Computed values

Hf3O8Si (P-43m) (cell parameters taken from Hf3TiO8) was studied in MACE-MPA-0+D3(BJ) (machine-learned potential), where its B0 equals 222 GPa.
the aluminum gallium phosphide Al5GaP6 (P31m) was studied in PET-MAD-S 1.6 (machine-learned potential), where its B0 equals 81 GPa.
the potassium silver cobalt fluoride K2AgCoF6 (Fm-3m) was studied in SevenNet-0 (machine-learned potential), where its B0 equals 42 GPa.
the titanium aluminum iodide TiAlI6 (R3) (cell parameters taken from TiCrI6) was studied in rVV10, where its B0 equals 21 GPa.
the strontium lead iridium oxide SrPbIr2O6 (Pmn21) was studied in SevenNet-l3i5 (machine-learned potential), where its B0 equals 174 GPa.
zinc-blende HgSe (F-43m) was studied in PBE+D3(BJ), where its B0 equals 48 GPa. In experiments on HgSe (F-43m), the bulk modulus is 50 GPa (zincblende).
RhAl3 intermetallic (Pm-3m) was studied in PBE, where its B0 equals 138 GPa.
Ir4GeSi3 (Pm) was studied in PET-OMat-S (machine-learned potential), where its B0 equals 198 GPa.